lanthanum (space group I4/mmm) by PET-OMat-S (machine-learned potential) (remark: doubtful: the cell is unstable against strain in DFT) => elastic constant C11 6.51 GPa, elastic constant C12 58.94 GPa, elastic constant C13 10.67 GPa, elastic constant C33 42.48 GPa, elastic constant C44 14.93 GPa
yttrium aluminum nitride YAlN₂ (space group C2/m), on the lattice of YScN2 by DFT-PBEsol => hole mass (harmonic mean over directions) 0.414 m_e
tungsten osmium sulfide W₃OsS₄ (space group P-1) by DFT-r2SCAN => formation energy -0.2 eV per atom
orthorhombic AgCNS (space group Pnnm), +2% uniaxial strain along [001] by DFT-PBEsol => hole mass (harmonic mean over directions) 0.856 m_e, energy relative to the unstrained cell 0.290 meV/atom, uniaxial stress, positive in tension 0.305 GPa
scandium aluminate (space group P6₃/mmc) by DFT (LDA) (remark: without LO-TO splitting) => highest zone-center phonon 793 cm⁻¹
titanium oxyfluoride (space group Cmmm), on the lattice of NbOF2 by DFT-PBEsol => bulk modulus 75 GPa
Ta2NbSiC4 (space group P3m1) by WC => density of states within about 0.2 eV of the Fermi level 0.474 states/eV per atom
C4H5N3O5 (space group P-1) by r2SCAN+D3(BJ) (remark: doubtful) => hole mass (harmonic mean over directions) 3.474 m_e
PtPd3Co4 (space group I4/mmm) by PET-OMat-S (machine-learned potential) => elastic constant C44 106.8 GPa, Poisson's ratio (Hill average) 0.273, longitudinal speed of sound in a polycrystal 4.757 km/s, transverse speed of sound in a polycrystal 2.660 km/s, elastic Debye temperature 371.7 K
Cd₃BeS₂Te₂ (space group Pm), -0.75% biaxial strain in the (001) plane by DFT-HSE06 => longest distance from Te to its first shell of neighbours 2.862 Å, strain normal to the (001) plane 0.540 %
cesium rubidium vanadium nitride CsRbV₂N₄ (space group F-43m), -3.6% biaxial strain in the (001) plane, other dimensions held by MS-PBEl => calculated band gap 0.8 eV
Hf-Ti-Rh-Ag compound HfTiRhAg₃ (space group P4mm) by DFT-PBEsol => density of states within about 0.2 eV of the Fermi level 0.584 states/eV per atom, spin polarisation near the Fermi level 23.09 %, largest spin moment on one atom 0.304 μB